- Ba3SrCo2Pd2N2 (Fmmm): SevenNet-0 (machine-learned potential) volume 23.2 Å³ per atom
- Zr3MoC2N2 (P-6m2): LDA calculated energy band gap 0.00 eV
- Heusler GaCo₂Ti, +4.5% biaxial strain in (001), no Poisson relaxation: r²SCAN (remark: doubtful; without LO-TO splitting) top zone-centre optical mode 248 1/cm
- BiLuO₄ (C2/c): r2SCAN+D3(BJ)-ATM ΔEf -2.22 eV atom⁻¹
- In₉Al₃Ru₄ (P1), -1.2% (001) biaxial strain: r2SCAN+D3(BJ)-ATM energy difference ΔE with respect to the unstrained lattice 3.298 meV per atom, average in-plane stress (tensile positive) -2.192 GPa
- BiSb₃Te₆ (Cm): HISS (remark: doubtful: it includes the strain energy of another functional's geometry) Sb₂Te₃–Bi₂Te₃ mixing energy (P-3m1 endmembers as reference) 0.506 meV per atom
- ZnO: MACE-MPA-0 (machine-learned potential) frequency of the lowest Γ-point optical mode (negative values denote imaginary frequencies) 92.88 1/cm
- SnCuAg (Imm2): PBEsol K0 98 GPa
- AgSb3O6 (P2/m): HSE06 frequency of the lowest Γ-point optical mode (negative values denote imaginary frequencies) -205.3 1/cm
- NiMg₃O₄ (Pm-3m), +3% strain along [110], no Poisson relaxation: LDA largest single-site spin moment (m_max) 1.111 μ_B
- TiW₃C₄ (P-6m2): HISS calculated energy band gap 0.00 eV
- ZrIr2Ga (P4/mmm): PBEsol bulk resistivity × MFP, basal plane 28.15 10⁻¹⁶ Ω m², ρλ along the c-axis 6.912 10⁻¹⁶ Ω m², Poisson's ratio (Hill) 0.343, longitudinal sound speed in the polycrystalline material 4.796 km/s, polycrystalline transverse sound velocity 2.343 km/s, Debye temperature derived from elastic moduli 314.0 K